4H-SiC (P6_3mc), vanadium replacing Si neighboring a Si vacancy, 4H polytype, charge -1, spin 1, on the hexagonal site of Si and the quasi-cubic site of Si, about Cs symmetry, nucleus: Si with 4 C at 1.83 to 1.91 Å, 3.68 Å from the atom with the most spin, mean of 2 alike by r²SCAN on HSE06 geometries -> Voronoi spin population of the atom 0.005 electrons
low quartz (SiO2), Hg replacing Si, charge +1, spin 3/2, about C1 symmetry, nucleus: Si with 4 O at 1.59 to 1.69 Å, 3.96 Å from the atom with the most spin by HSE06 (remark: a lower, rearranged state exists; the ground state is unsure) -> Voronoi spin population of the atom -0.012 electrons, s-orbital spin population in the atom's PAW sphere -0.003 electrons, p-projected spin magnetization within the atom's PAW sphere -0.009 electrons, d-projected spin magnetization within the atom's PAW sphere -0.003 electrons
monoclinic HfO2, F replacing O neighboring Nb replacing Hf, charge -1, spin 1/2, on the O site with 3 Hf at a mean 2.08 Å, about C1 symmetry, nucleus: Hf with 7 O at 2.08 to 2.25 Å, 3.21 Å from the atom with the most spin by DD-PBE0 on HSE06 geometries (remark: this charge is never the stable one) -> Voronoi spin population of the atom -0.058 electrons
zinc-blende GaAs, Te replacing As neighboring a Ga vacancy, charge -1, spin 1/2, about Cs symmetry, nucleus: As with 3 Ga at 2.45 Å, with the most spin by DD-PBE0 on HSE06 geometries (remark: sensitive to the k-mesh) -> Voronoi spin population of the atom 0.376 electrons